Calculated properties

Crystal & Case & Functional & Remark & Lowest segregation energy, referenced to a substitutional site in bulk Cu (negative values favour segregation) [eV] \\
\hline
Al at the [-111] Σ13 (431) symmetric tilt grain boundary in fcc Cu & 1 solute atom per 0.98 nm² & RPBE & the same calculation in r2SCAN missed its lab check & -0.11 \\